Calculated properties

Pt$_2$Te in No. 194, (10-10) facet, 13.5 Å film | DFT (PBEsol) | E$_{surf}$: 1.55 J/m^2